DFT results

PBEsol gives Mn replacing Ge (Mn_Ge) (next to 1 Ge and 3 Sn) in ordered Ge0.75Sn0.25 in P3m1, No. 156 (on 1 of 27 sublattice sites) a density of states within about 0.4 eV of the Fermi level of 0.153 states/eV per atom, a spin polarisation near the Fermi level of 6.58 %, a net spin moment of the cell of 3.374 μB and a largest spin moment on one atom of 3.151 μB.
r2SCAN predicts that Al substituting for Si (site 9 of 9) in CSi3 in Pm (1 in 18) has a density of states within about 0.4 eV of the Fermi level of 0.098 states/eV per atom.
r2SCAN gives B substituting for C in TaNb2CN2 in P3m1 (1 in 4) a density of states within about 0.4 eV of the Fermi level of 0.429 states/eV per atom.
LDA gives B replacing C (B_C) (next to 6 Mo) in NbMo3C2N2 in P3m1, No. 156 (on 1 of 8 sublattice sites) a density of states within about 0.4 eV of the Fermi level of 0.312 states/eV per atom.
r2SCAN gives Mn replacing Sn (Mn_Sn) (site 2 of 2) in SnGe2 in P3m1, No. 156 (on 1 of 8 sublattice sites) a density of states within about 0.4 eV of the Fermi level of 0.172 states/eV per atom, a spin polarisation near the Fermi level of 33.73 %, a net spin moment of the cell of 3.62 μB and a largest spin moment on one atom of 3.715 μB.
r2SCAN predicts that neutral interstitial B (B_i) in WC-type niobium(III) nitride in P-6m2, No. 187 (36-atom simulation cell, -0.8% equibiaxial strain parallel to (0001)) (remark: doubtful) has a density of states within about 0.4 eV of the Fermi level of 0.194 states/eV per atom.
PBEsol gives B2 PtAl in Pm-3m, No. 221 a density of states within about 0.4 eV of the Fermi level of 0.341 states/eV per atom.
r2SCAN gives Sn replacing Hf (Sn_Hf) in HfZr2N3 in P-3m1, No. 164 (on 1 of 4 sublattice sites) a density of states within about 0.4 eV of the Fermi level of 0.317 states/eV per atom.
PBE gives Zr5Ge3 in P63/mcm, No. 193 a density of states within about 0.4 eV of the Fermi level of 0.556 states/eV per atom.
r2SCAN+D3(BJ) predicts that a neutral Al vacancy in MgAlB4 in Immm (24-atom cell) has a density of states within about 0.4 eV of the Fermi level of 0.200 states/eV per atom.
PBE gives HfZrAl in Ima2, No. 46 a density of states within about 0.4 eV of the Fermi level of 0.981 states/eV per atom.
PBEsol predicts that Sc replacing Hf (Sc_Hf) in HfRh3 in Pm-3m, No. 221 (on 1 of 8 sublattice sites) has a density of states within about 0.4 eV of the Fermi level of 0.915 states/eV per atom.
rev-vdW-DF2 predicts that As replacing Se (As_Se) in TaWS3Se in P3m1, No. 156 (on 1 of 4 sublattice sites) (remark: doubtful) has a density of states within about 0.4 eV of the Fermi level of 0.494 states/eV per atom.
r2SCAN gives a neutral vacancy on the Si sublattice (V_Si) (next to 5 Si, 3 Ta and 2 W) in TaWSi4 in Cmmm, No. 65 (periodic cell with 36 atoms) a density of states within about 0.4 eV of the Fermi level of 0.318 states/eV per atom.
PBEsol gives Na4ScNbN4 in P2/m, No. 10 a density of states within about 0.4 eV of the Fermi level of 0.342 states/eV per atom.
LDA predicts that the (0 1 0) surface plane of MnP-type platinum monosilicide (d_slab = 5.5 Å) has a density of states within about 0.4 eV of the Fermi level of 0.425 states/eV per atom.
r2SCAN predicts that a neutral Hf-on-Zr antisite (site 1 of 3) in HfZr3C3N in R3m (32-atom cell) has a density of states within about 0.4 eV of the Fermi level of 0.163 states/eV per atom.
PBE gives GaBSb2 in P-4m2, No. 115 a density of states within about 0.4 eV of the Fermi level of 0.066 states/eV per atom.
PBE gives O substituting for N (site 2 of 6) in HfZr2Ti3N6 in P3m1 (16.7% O) a density of states within about 0.4 eV of the Fermi level of 0.404 states/eV per atom.
PBE gives Sn replacing Hf (Sn_Hf) in rock-salt hafnium(III) nitride (12.5% Sn doping) a density of states within about 0.4 eV of the Fermi level of 0.301 states/eV per atom.
r2SCAN gives Mg5In in P-62m, No. 189 (remark: doubtful) a density of states within about 0.4 eV of the Fermi level of 0.362 states/eV per atom.
r2SCAN+SOC predicts that S replacing C (S_C) (next to 3 Nb and 3 Ti) in Ti3NbAl2C2 in P3m1, No. 156 (on 1 of 8 sublattice sites) has a density of states within about 0.4 eV of the Fermi level of 0.369 states/eV per atom.
PBE+D3(BJ) gives ordered ZrS1.5Te0.5 in P3m1, No. 156 (with +3% equibiaxial strain parallel to (0001) in the ordered crystal's frame) a density of states within about 0.4 eV of the Fermi level of 0.498 states/eV per atom.
PBEsol gives a neutral Mn vacancy in β-MnO2 in P42/mnm (24-atom cell) a density of states within about 0.4 eV of the Fermi level of 0.480 states/eV per atom, a spin polarisation near the Fermi level of -14.99 %, a net spin moment of the cell of 3.46 μB and a largest spin moment on one atom of 2.249 μB.